1. NbS$_2$ in R-3m, No. 166, (0001)-plane biaxial strain: -1.2%: rVV10 D(E) averaged from about 0.2 eV below to about 0.2 eV above E$_F$ 0.616 states/eV per atom, mean Fermi speed 4.211 10⁵ m/s, E(ε) − E(0) 3.022 meV per atom, average in-plane stress (tensile positive) -2.060 GPa
2. CoCuLa$_2$Mg in P4/mmm, No. 123, same cell size and shape as MgLa$_2$CoAg: SCAN D(E) averaged from about 0.2 eV below to about 0.2 eV above E$_F$ 0.616 states/eV per atom, maximum local spin moment 0.000 μ_B
3. Au2InSn in P4/mmm: WC D(E) averaged from about 0.2 eV below to about 0.2 eV above E$_F$ 0.397 states/eV per atom
4. CaCu in P6$_3$/mmc, No. 194, same cell size and shape as SrCu: DFT (r2SCAN) D(E) averaged from about 0.2 eV below to about 0.2 eV above E$_F$ 0.597 states/eV per atom, VRH shear modulus G 8.31 GPa, VRH Young's modulus 19.56 GPa, elastic stiffness constant C$_{11}$ 47.19 GPa, elastic stiffness constant C$_{12}$ 16.46 GPa, elastic stiffness constant C$_{13}$ -2.21 GPa
5. CsBe4As2P in C2/m: TM D(E) averaged from about 0.2 eV below to about 0.2 eV above E$_F$ 0.074 states/eV per atom
6. AuCeGe in P6$_3$mc, No. 186: DFT (LDA) (remark: doubtful: the average over energy may be far from the value at the Fermi level itself, and can even change the other way) D(E) averaged from about 0.2 eV below to about 0.2 eV above E$_F$ 3.381 states/eV per atom
7. As$_2$SiZr$_6$ in P-62m, No. 189, same cell size and shape as Zr$_6$SiSb$_2$: DFT (r2SCAN) D(E) averaged from about 0.2 eV below to about 0.2 eV above E$_F$ 0.363 states/eV per atom, VRH shear modulus G 58.96 GPa, VRH Young's modulus 144.9 GPa, elastic stiffness constant C$_{11}$ 167.1 GPa, elastic stiffness constant C$_{12}$ 59.85 GPa, elastic stiffness constant C$_{13}$ 45.78 GPa
8. IrO$_6$RbSb in P312, No. 149, under +3.6% shear between [11-20] and [0001]: N12 D(E) averaged from about 0.2 eV below to about 0.2 eV above E$_F$ 0.434 states/eV per atom, spin polarisation of the electronic states near the Fermi level 48.71 %, maximum local spin moment 1.253 μ_B, E(ε) − E(0) 0.747 meV per atom, shear component of the stress tensor 0.377 GPa
9. Ge$_2$IrRhSr in I-4m2, No. 119, (110)-plane biaxial strain: +0.5%: vdW-DF-cx D(E) averaged from about 0.2 eV below to about 0.2 eV above E$_F$ 0.282 states/eV per atom, E(ε) − E(0) 0.692 meV per atom, average in-plane stress (tensile positive) 1.114 GPa
10. LaIr2Zn2 in I4/mmm, +3.6% shear strain between [100] and [001]: DFT (PBEsol) D(E) averaged from about 0.2 eV below to about 0.2 eV above E$_F$ 0.459 states/eV per atom, E(ε) − E(0) 1.134 meV per atom, shear component of the stress tensor 0.616 GPa
11. Mn$_2$W in Fd-3m, No. 227: PBEsol+SOC D(E) averaged from about 0.2 eV below to about 0.2 eV above E$_F$ 1.192 states/eV per atom
12. Cr$_2$Ta$_5$V in I4/mmm, No. 139: r²SCAN-L D(E) averaged from about 0.2 eV below to about 0.2 eV above E$_F$ 1.356 states/eV per atom
13. Ge$_3$Hf in Cmcm, No. 63: DFT (PBEsol) D(E) averaged from about 0.2 eV below to about 0.2 eV above E$_F$ 0.279 states/eV per atom
14. TaCu2Al in P4/mmm: hybrid DFT (HSE06) (remark: doubtful) D(E) averaged from about 0.2 eV below to about 0.2 eV above E$_F$ 0.403 states/eV per atom
15. In3AsSb2 in Cm: mBEEF D(E) averaged from about 0.2 eV below to about 0.2 eV above E$_F$ 0.391 states/eV per atom
16. Au$_4$Cd$_3$Zr$_2$ in C2/m, No. 12: DFT (PBEsol) (remark: doubtful: it relaxed to a cell whose proportions differ from the given one's by over 8%) D(E) averaged from about 0.2 eV below to about 0.2 eV above E$_F$ 0.432 states/eV per atom
17. AuFO in C2/m, No. 12: BEEF-vdW D(E) averaged from about 0.2 eV below to about 0.2 eV above E$_F$ 0.773 states/eV per atom
18. B$_2$Fe$_2$Ni in P4/mbm, No. 127: BLYP D(E) averaged from about 0.2 eV below to about 0.2 eV above E$_F$ 0.768 states/eV per atom, spin polarisation of the electronic states near the Fermi level -13.94 %, maximum local spin moment 1.679 μ_B
19. AgIr$_2$Rh$_3$ in P3m1, No. 156, +1.5% [0001] uniaxial strain, lateral dimensions fixed: SCAN+rVV10 D(E) averaged from about 0.2 eV below to about 0.2 eV above E$_F$ 1.113 states/eV per atom, E(ε) − E(0) 3.558 meV per atom, σ (uniaxial, tension positive) 5.812 GPa
20. Al$_2$As$_3$Ga$_2$N in Cm, No. 8: DFT (PBEsol) D(E) averaged from about 0.2 eV below to about 0.2 eV above E$_F$ 0.043 states/eV per atom
21. PdO2F5 in P1, at 0.5 GPa: r²SCAN+D3(BJ) D(E) averaged from about 0.2 eV below to about 0.2 eV above E$_F$ 0.677 states/eV per atom
22. CuLa$_4$PdZn$_2$ in P-6m2, No. 187: vdW-DF2 D(E) averaged from about 0.2 eV below to about 0.2 eV above E$_F$ 1.306 states/eV per atom
23. MgPbZn in P6$_3$/mmc, No. 194: DFT (PBEsol) D(E) averaged from about 0.2 eV below to about 0.2 eV above E$_F$ 0.392 states/eV per atom, elastic stiffness constant C$_{11}$ 54.98 GPa, elastic stiffness constant C$_{12}$ 61.65 GPa, elastic stiffness constant C$_{13}$ 32.17 GPa, elastic stiffness constant C$_{33}$ 74.02 GPa, elastic stiffness constant C$_{44}$ 5.97 GPa
24. Pd3Pt2Ni3 in R3m: DFT (PBEsol) D(E) averaged from about 0.2 eV below to about 0.2 eV above E$_F$ 1.561 states/eV per atom, spin polarisation of the electronic states near the Fermi level -55.94 %, maximum local spin moment 0.845 μ_B